Simulation summary

* amorphous ternary oxide containing indium and gallium in a mole ratio of 1 to 1, Ga atom (bonded to 4 O; 2.28 Å from the defect) at interstitial H (charge -1; as a hydroxyl; nearest metals Ga at 2.3 Å, Ga at 2.5 Å, In at 2.5 Å, In at 3.2 Å and In at 3.2 Å): HSE06 on r2SCAN geometries (remark: such values missed their lab check; a learned potential made the glass; metals trap two of the electrons, and in HSE06 such forms are almost never as stable as charge +1; includes a lasting rearrangement of the glass) gallium-71 quadrupolar coupling C_Q 14.8 MHz
* amorphous oxide with a metal composition of In:Ga:Zn = 2:3:1, Ga atom (bonded to 4 O; 3.47 Å from the defect) at an O vacancy (charge 0; the missing O was bonded to 3 In; nearest metals In at 1.8 Å, In at 2.0 Å, In at 2.5 Å, Zn at 3.4 Å and Ga at 3.5 Å): LAK on r2SCAN geometries (remark: such values missed their lab check; a learned potential made the glass; the sign means little, as η is near 1) gallium-71 quadrupolar coupling C_Q -18.3 MHz
* amorphous ternary oxide containing gallium and zinc in a mole ratio of 5 to 1, Ga atom (bonded to 4 O; 3.60 Å from the defect) at an O vacancy holding two H (charge +2; as one H on metal and a hydroxyl; the missing O was bonded to 3 Ga; nearest metals Ga at 1.9 Å, Ga at 2.0 Å, Ga at 2.1 Å, Zn at 3.0 Å and Ga at 3.1 Å): r2SCAN meta-GGA (remark: such values missed their lab check; a learned potential made the glass) gallium-71 quadrupolar coupling C_Q 14.7 MHz, quadrupolar asymmetry parameter η_Q 0.69
* amorphous ternary oxide containing indium and gallium in a mole ratio of 1 to 5, Ga atom (bonded to 5 O; 2.33 Å from the defect) at interstitial H (charge -1; as a hydroxyl; nearest metals Ga at 2.3 Å, Ga at 2.8 Å, Ga at 2.8 Å, Ga at 2.8 Å and Ga at 3.2 Å): r2SCAN meta-GGA (remark: such values missed their lab check; a learned potential made the glass; the structure isn't a minimum in HSE06; metals trap two of the electrons, and in HSE06 such forms are almost never as stable as charge +1) gallium-71 quadrupolar coupling C_Q -16.3 MHz, quadrupolar asymmetry parameter η_Q 0.79
* amorphous oxide with a metal composition of In:Ga:Zn = 1:4:1, Ga atom (bonded to 5 O at 1.91 to 2.04 Å), defect-free, quenched sample 3: r2SCAN with semicore states (remark: such values missed their lab check; a learned potential made the glass) gallium-71 quadrupolar coupling C_Q 17.1 MHz
* amorphous InGaZnO4 (cooled at 3 K/ps), Ga atom (bonded to 5 O; 3.74 Å from the defect) at interstitial H (charge +1; as a hydroxyl; nearest metals In at 2.6 Å, In at 2.6 Å, In at 2.6 Å, Zn at 2.7 Å and Zn at 3.0 Å): r2SCAN meta-GGA (remark: such values missed their lab check; a learned potential made the glass) gallium-71 quadrupolar coupling C_Q -15.6 MHz, quadrupolar asymmetry parameter η_Q 0.79
* amorphous ternary oxide containing gallium and zinc in a mole ratio of 2 to 1, Ga atom (with a share of the trapped electrons; neighbours O at 1.86, 1.99 and 2.04 Å; nearest metal Zn at 2.56 Å; 3.43 Å from the defect) at interstitial H (charge -1; as a hydroxyl; nearest metals Ga at 2.4 Å, Ga at 2.4 Å, Ga at 2.7 Å, Zn at 2.8 Å and Ga at 3.1 Å): r2SCAN meta-GGA (remark: such values missed their lab check; a learned potential made the glass; metals trap two of the electrons; includes a lasting rearrangement of the glass) gallium-71 quadrupolar coupling C_Q -30.9 MHz, quadrupolar asymmetry parameter η_Q 0.58
* Ga2O3 in the amorphous phase, Ga atom (bonded to 4 O; to 5 O without the defect; 2.27 Å from the defect) at an O vacancy holding two H (charge +2; as one H on metal and a hydroxyl; the missing O was bonded to 3 Ga; nearest metals Ga at 1.9 Å, Ga at 2.3 Å, Ga at 2.5 Å, Ga at 2.7 Å and Ga at 2.9 Å): HSE06 on r2SCAN geometries (remark: such values missed their lab check; a learned potential made the glass) gallium-71 quadrupolar coupling C_Q 24.7 MHz
* amorphous ternary oxide containing indium and gallium in a mole ratio of 1 to 2, Ga atom (bonded to 4 O at 1.83 to 1.91 Å), defect-free, quenched sample 7: r2SCAN with semicore states (remark: such values missed their lab check; a learned potential made the glass) gallium-71 quadrupolar coupling C_Q 18.0 MHz
* amorphous ternary oxide containing gallium and zinc in a mole ratio of 1 to 1, Ga atom (bonded to 4 O at 1.83 to 1.89 Å) (the highest in coupling of 3 such), defect-free, quenched sample 7: r2SCAN with semicore states (remark: such values missed their lab check; a learned potential made the glass) gallium-71 quadrupolar coupling C_Q 34.0 MHz
* amorphous ternary oxide containing indium and gallium in a mole ratio of 3 to 1, Ga atom (bonded to 6 O; 3.34 Å from the defect) at an O vacancy holding one H (charge +1; as H on metal; the missing O was bonded to 4 In; nearest metals In at 2.2 Å, In at 2.4 Å, In at 2.6 Å, In at 2.7 Å and Ga at 2.9 Å): HSE06 on r2SCAN geometries (remark: such values missed their lab check; a learned potential made the glass) gallium-71 quadrupolar coupling C_Q 19.6 MHz
* amorphous ternary oxide containing gallium and zinc in a mole ratio of 1 to 5, Ga atom (bonded to 4 O; 3.61 Å from the defect) at an O vacancy (charge 0; the missing O was bonded to 4 Zn; nearest metals Zn at 1.5 Å, Zn at 1.7 Å, Zn at 2.4 Å, Zn at 2.9 Å and Zn at 3.0 Å): HSE06 on r2SCAN geometries (remark: such values missed their lab check; a learned potential made the glass; includes a lasting rearrangement of the glass) gallium-71 quadrupolar coupling C_Q 13.1 MHz
* amorphous ternary oxide containing gallium and zinc in a mole ratio of 1 to 2, Ga atom (bonded to 4 O and 1 H; to 4 O without the defect; 1.72 Å from the defect) at interstitial H (charge -1; as H on metal; nearest metals Zn at 1.7 Å, Ga at 1.7 Å, Ga at 2.7 Å, Zn at 2.8 Å and Zn at 3.1 Å): r2SCAN meta-GGA (remark: such values missed their lab check; a learned potential made the glass; usually not the lowest form at this charge) gallium-71 quadrupolar coupling C_Q 9.3 MHz, quadrupolar asymmetry parameter η_Q 0.60
* amorphous oxide with a metal composition of In:Ga:Zn = 1:2:1, Ga atom (bonded to 5 O; 3.87 Å from the defect) at an O vacancy holding two H (charge 0; as two H on metals; the missing O was bonded to 2 Ga and 1 Zn; nearest metals Ga at 1.7 Å, Zn at 2.6 Å, Ga at 2.6 Å, Ga at 3.1 Å and Ga at 3.1 Å): LAK on r2SCAN geometries (remark: such values missed their lab check; a learned potential made the glass; includes a lasting rearrangement of the glass) gallium-71 quadrupolar coupling C_Q 14.4 MHz
* amorphous oxide with a metal composition of In:Ga:Zn = 3:2:1, Ga atom (bonded to 5 O; 3.80 Å from the defect) at an O vacancy with one H 2.9 Å away (charge -1; as H on metal; the missing O was bonded to 1 In, 1 Ga and 2 Zn; the metals nearest to the vacant site are Ga at 1.7 Å, In at 1.9 Å, Zn at 2.2 Å, Zn at 2.3 Å and In at 3.6 Å): r2SCAN meta-GGA (remark: such values missed their lab check; a learned potential made the glass; it may ionize in a larger cell; metals trap two of the electrons, and in HSE06 such forms are almost never as stable as charge +1) gallium-71 quadrupolar coupling C_Q 10.6 MHz, quadrupolar asymmetry parameter η_Q 0.47